Calculated properties

According to HSE06 ΔSCF on r2SCAN geometries, the magnesium–germanium complex (Mg_Si–Ge_Si) in alpha-quartz SiO2 (P3_221) (charge -2, atom: O with 1 Ge at 1.68 Å and 1 Mg at 1.92 Å, 1.7 Å from the defect) (remark: such values missed their lab check) has an O 1s core-level shift (CLS) referenced to the ideal bulk crystal of -4.15 eV. According to RPBE, WSi2 (I4/mmm) (C11b structure, under a constant hydrostatic pressure of 8 GPa, in tension along [001], other stresses relaxed, stress and strain counted from the hydrostatic state) (remark: past the first instability in r2SCAN) has a true stress in tension at 25% strain of 38.2 GPa.